{"formula": "SnPb2O4", "sg": "P1", "case": "+1.5% equibiaxial strain in (001)", "xc": "r2SCAN+rVV10", "distance from lead to the furthest atom in its first coordination sphere [angstrom]": 2.263, "ε⊥ (normal to the (001) plane) [%]": -1.265}
{"formula": "Pb7Sn3", "sg": "C2/m", "case": "+2% equibiaxial strain in (001)", "xc": "DFT-PBEsol", "distance from lead to the furthest atom in its first coordination sphere [angstrom]": 3.556, "ε⊥ (normal to the (001) plane) [%]": -1.944}
{"formula": "orthorhombic lead bromide", "case": "2 GPa", "xc": "DFT (r2SCAN)", "distance from lead to the furthest atom in its first coordination sphere [angstrom]": 3.214, "volume change [%]": -7.206}
{"formula": "ordered PbSe0.5Te0.5", "sg": "Pmm2", "case": "under uniaxial strain of +1.6% in the [010] direction", "xc": "hybrid DFT (HSE06)", "distance from lead to the furthest atom in its first coordination sphere [angstrom]": 3.454, "mean ε_trans [%]": -0.149}
{"formula": "Pb2CdS2Se", "sg": "Cm", "case": "+2% biaxial strain in the (001) plane", "xc": "DFT (r2SCAN)", "distance from lead to the furthest atom in its first coordination sphere [angstrom]": 3.437, "ε⊥ (normal to the (001) plane) [%]": -2.034}
{"formula": "orthorhombic cesium lead bromide", "sg": "Pnma", "case": "under uniaxial strain of +2.4% in the [100] direction", "xc": "DFT (r2SCAN)", "distance from lead to the furthest atom in its first coordination sphere [angstrom]": 3.238, "mean ε_trans [%]": -0.746}
{"formula": "lead sesquioxide (Pb2O3)", "sg": "P21/c", "case": "8 GPa", "xc": "DFT (r2SCAN)", "distance from lead to the furthest atom in its first coordination sphere [angstrom]": 2.859, "volume change [%]": -7.550}
{"formula": "MgPb2SnSe4", "sg": "C2/m", "case": "1 GPa", "xc": "hybrid DFT (HSE06)", "distance from lead to the furthest atom in its first coordination sphere [angstrom]": 3.184, "volume change [%]": -1.834}